triclinic C₉H₂₀LiN₃O₂S [P1̄] / r2SCAN with spin–orbit coupling / energy separation of the spin-split valence bands: 0.00 meV / valence-band spin-splitting coefficient α: 0.00 eV Å / CB spin splitting: 0.00 meV / k-linear conduction-band spin-splitting coefficient: 0.00 eV Å
rhombohedral radium titanium fluoride RaTiF₆ [R3̄m] / r2SCAN with spin–orbit coupling / energy separation of the spin-split valence bands: 0.00 meV / valence-band spin-splitting coefficient α: 0.00 eV Å / CB spin splitting: 0.00 meV / k-linear conduction-band spin-splitting coefficient: 0.00 eV Å
orthorhombic K₂TiSeS₂ [Cmcm] / r2SCAN with spin–orbit coupling / energy separation of the spin-split valence bands: 0.00 meV / valence-band spin-splitting coefficient α: 0.00 eV Å / CB spin splitting: 0.00 meV / k-linear conduction-band spin-splitting coefficient: 0.00 eV Å
monoclinic titanium tin telluride TiSnTe₆ [C2/m] / r2SCAN with spin–orbit coupling / energy separation of the spin-split valence bands: 0.00 meV / valence-band spin-splitting coefficient α: 0.00 eV Å / CB spin splitting: 0.00 meV / k-linear conduction-band spin-splitting coefficient: 0.00 eV Å
ZnB12H12 [P-1] / r2SCAN with spin–orbit coupling / energy separation of the spin-split valence bands: 0.00 meV / valence-band spin-splitting coefficient α: 0.00 eV Å / CB spin splitting: 0.00 meV / k-linear conduction-band spin-splitting coefficient: 0.00 eV Å
RbInMo2O8 [P-3m1] / r2SCAN with spin–orbit coupling / energy separation of the spin-split valence bands: 0.00 meV / valence-band spin-splitting coefficient α: 0.00 eV Å / CB spin splitting: 0.00 meV / k-linear conduction-band spin-splitting coefficient: 0.00 eV Å
rhombohedral LuAP (LuAlO₃) [R3̄c] / r2SCAN with spin–orbit coupling / energy separation of the spin-split valence bands: 0.00 meV / valence-band spin-splitting coefficient α: 0.00 eV Å / CB spin splitting: 0.00 meV / k-linear conduction-band spin-splitting coefficient: 0.00 eV Å
orthorhombic Li₄I₂BrCl [Pmn2₁] / r2SCAN with spin–orbit coupling / energy separation of the spin-split valence bands: 0.00 meV / CB spin splitting: 0.00 meV
tetragonal calcium borohydride (Ca(BH₄)₂) [P4₂/m] / r2SCAN with spin–orbit coupling / energy separation of the spin-split valence bands: 0.00 meV / valence-band spin-splitting coefficient α: 0.00 eV Å / CB spin splitting: 0.00 meV / k-linear conduction-band spin-splitting coefficient: 0.00 eV Å
Cs3NiF7 [P4/mbm] / r2SCAN with spin–orbit coupling / energy separation of the spin-split valence bands: 0.00 meV / valence-band spin-splitting coefficient α: 0.00 eV Å / CB spin splitting: 0.00 meV / k-linear conduction-band spin-splitting coefficient: 0.00 eV Å
YMoN3 [C2/c] / r2SCAN with spin–orbit coupling / energy separation of the spin-split valence bands: 0.00 meV / valence-band spin-splitting coefficient α: 0.00 eV Å / CB spin splitting: 0.00 meV / k-linear conduction-band spin-splitting coefficient: 0.00 eV Å
monoclinic thallium yttrium actinium sulfide Tl₂YAcS₄ [P2/m] / r2SCAN with spin–orbit coupling / energy separation of the spin-split valence bands: 0.00 meV / valence-band spin-splitting coefficient α: 0.00 eV Å / CB spin splitting: 0.00 meV / k-linear conduction-band spin-splitting coefficient: 0.00 eV Å
LiBe4P3 [R-3m] / r2SCAN with spin–orbit coupling / energy separation of the spin-split valence bands: 0.00 meV / valence-band spin-splitting coefficient α: 0.00 eV Å / CB spin splitting: 0.00 meV / k-linear conduction-band spin-splitting coefficient: 0.00 eV Å
orthorhombic Ca₅SiO₄(AsO₄)₂ [P2₁2₁2₁] / r2SCAN with spin–orbit coupling / energy separation of the spin-split valence bands: 0.00 meV / CB spin splitting: 0.00 meV
monoclinic lithium lead magnesium oxide Li₂PbMg₃O₆ [C2/m] / r2SCAN with spin–orbit coupling / energy separation of the spin-split valence bands: 0.00 meV / valence-band spin-splitting coefficient α: 0.00 eV Å / CB spin splitting: 0.00 meV / k-linear conduction-band spin-splitting coefficient: 0.00 eV Å
triclinic Zr₂ON₂ [P1] / r2SCAN with spin–orbit coupling / energy separation of the spin-split valence bands: 11 meV / CB spin splitting: 0.00 meV
trigonal lanthanum aluminum tungsten oxide LaAlWO₆ [P312] / r2SCAN with spin–orbit coupling / energy separation of the spin-split valence bands: 23 meV / valence-band spin-splitting coefficient α: 0.20 eV Å / CB spin splitting: 3 meV / k-linear conduction-band spin-splitting coefficient: 0.06 eV Å
tetragonal zinc oxide (ZnO) [I4cm] / r2SCAN with spin–orbit coupling / energy separation of the spin-split valence bands: 0.00 meV / valence-band spin-splitting coefficient α: 0.06 eV Å / CB spin splitting: 0.00 meV
orthorhombic K₂Sb(SO₄)F₃ [P2₁2₁2₁] / r2SCAN with spin–orbit coupling / energy separation of the spin-split valence bands: 0.00 meV / CB spin splitting: 10 meV
triclinic C₂₀H₁₉F [P1̄] / r2SCAN with spin–orbit coupling / energy separation of the spin-split valence bands: 0.00 meV / valence-band spin-splitting coefficient α: 0.00 eV Å / CB spin splitting: 0.00 meV / k-linear conduction-band spin-splitting coefficient: 0.00 eV Å
triclinic C₈H₁₈N₁₀S₂ [P1̄] / r2SCAN with spin–orbit coupling / energy separation of the spin-split valence bands: 0.00 meV / valence-band spin-splitting coefficient α: 0.00 eV Å / CB spin splitting: 0.00 meV / k-linear conduction-band spin-splitting coefficient: 0.00 eV Å
trigonal Sr₂Zn₂O₂SeS [P3m1] / r2SCAN with spin–orbit coupling / energy separation of the spin-split valence bands: 0.00 meV / CB spin splitting: 0.00 meV
MgBeTe2 [P-4m2] / r2SCAN with spin–orbit coupling / energy separation of the spin-split valence bands: 0.00 meV / CB spin splitting: 0.00 meV
Ba2GeF8 [C2/m] / r2SCAN with spin–orbit coupling / energy separation of the spin-split valence bands: 0.00 meV / valence-band spin-splitting coefficient α: 0.00 eV Å / CB spin splitting: 0.00 meV / k-linear conduction-band spin-splitting coefficient: 0.00 eV Å
orthorhombic magnesium telluride (MgTe) [Pmmn] / r2SCAN with spin–orbit coupling / energy separation of the spin-split valence bands: 0.00 meV / valence-band spin-splitting coefficient α: 0.00 eV Å / CB spin splitting: 0.00 meV / k-linear conduction-band spin-splitting coefficient: 0.00 eV Å
Ba2BeN2 [I4/mmm] / r2SCAN with spin–orbit coupling / energy separation of the spin-split valence bands: 0.00 meV / valence-band spin-splitting coefficient α: 0.00 eV Å / CB spin splitting: 0.00 meV / k-linear conduction-band spin-splitting coefficient: 0.00 eV Å
NaTlIn2I4 [P2/m] / r2SCAN with spin–orbit coupling / energy separation of the spin-split valence bands: 0.00 meV / valence-band spin-splitting coefficient α: 0.00 eV Å / CB spin splitting: 0.00 meV / k-linear conduction-band spin-splitting coefficient: 0.00 eV Å
hexagonal ordered Ba₀.₂₅Ca₀.₇₅Se [P6₃/mmc] / r2SCAN with spin–orbit coupling / energy separation of the spin-split valence bands: 0.00 meV / valence-band spin-splitting coefficient α: 0.00 eV Å / CB spin splitting: 0.00 meV / k-linear conduction-band spin-splitting coefficient: 0.00 eV Å
orthorhombic bismuth scandate (BiScO₃) [Pnma] / r2SCAN with spin–orbit coupling / energy separation of the spin-split valence bands: 0.00 meV / valence-band spin-splitting coefficient α: 0.00 eV Å / CB spin splitting: 0.00 meV / k-linear conduction-band spin-splitting coefficient: 0.00 eV Å
rhombohedral magnesium silicide Mg₉Si₅ [R32] / r2SCAN with spin–orbit coupling / energy separation of the spin-split valence bands: 0.00 meV / CB spin splitting: 1 meV
triclinic C₃₄H₂₄Cl₂O₆ [P1̄] / r2SCAN with spin–orbit coupling / energy separation of the spin-split valence bands: 0.00 meV / valence-band spin-splitting coefficient α: 0.00 eV Å / CB spin splitting: 0.00 meV / k-linear conduction-band spin-splitting coefficient: 0.00 eV Å
C6H9N3OS [P21/c] / r2SCAN with spin–orbit coupling / energy separation of the spin-split valence bands: 0.00 meV / valence-band spin-splitting coefficient α: 0.00 eV Å / CB spin splitting: 0.00 meV / k-linear conduction-band spin-splitting coefficient: 0.00 eV Å